{"compound": "monoclinic HfO2", "space_group": "P21/c", "system": "interstitial N, charge +2, spin 1/2, about C1 symmetry, nucleus: O with 1 N at 1.36 Å and 3 Hf at 2.24 to 2.42 Å, 1.36 Å from the atom with the most spin", "method": "r2SCAN on HSE06 geometries", "quadrupole coupling eQVzz/h of ¹⁷O [MHz]": -11.9, "net spin on the atom (in its Voronoi cell) [electrons]": 0.114}
{"compound": "α-quartz SiO2", "space_group": "P3221", "system": "Ga on Si's site next to N on O's site, charge -1, spin 1/2, about C1 symmetry, nucleus: O with 2 Si at 1.61 to 1.63 Å, 2.68 Å from the atom with the most spin", "method": "r2SCAN on HSE06 geometries", "quadrupole coupling eQVzz/h of ¹⁷O [MHz]": -4.88, "net spin on the atom (in its Voronoi cell) [electrons]": 0.038}